Calculated properties

r2SCAN predicts that NiRhSn4 in P4/mmm has an RMS Fermi velocity vF,rms of 7.63 10⁵ m/s.

r2SCAN predicts that hexagonal close-packed Ti has an RMS Fermi velocity vF,rms of 3.62 10⁵ m/s, a plasma frequency along the a axis of 3.86 eV, a b-axis plasma frequency of 3.86 eV and a c-axis plasma frequency of 4.17 eV.

r2SCAN predicts that CNTi2 in #166 has an RMS Fermi velocity vF,rms of 6.57 10⁵ m/s, a plasma frequency along the a axis of 6.25 eV, a b-axis plasma frequency of 6.25 eV and a c-axis plasma frequency of 6.10 eV.

r2SCAN gives O9Sr2Ta5 in #123 an RMS Fermi velocity vF,rms of 6.19 10⁵ m/s, a plasma frequency along the a axis of 3.81 eV, a b-axis plasma frequency of 3.81 eV and a c-axis plasma frequency of 1.12 eV.